1. orthorhombic Ga₂SnSe₄ (No. 66), p-type carriers: HSE06 with spin–orbit coupling Seebeck coefficient at 600 K and a carrier concentration of 1e+18 cm⁻³ 556 μV/K, Seebeck coefficient at 600 K and a carrier concentration of 1e+19 cm⁻³ 360 μV/K, Seebeck coefficient at 600 K and a carrier concentration of 1e+20 cm⁻³ 185 μV/K, Seebeck coefficient at 600 K and a carrier concentration of 1e+21 cm⁻³ 59 μV/K
2. M'-yttrium tantalate: DFT (r2SCAN) one-dimensional rms displacement of Y atoms at 298 K 0.063 angstrom, one-dimensional rms displacement of Ta atoms at 298 K 0.056 angstrom, one-dimensional rms displacement of O atoms at 298 K 0.076 angstrom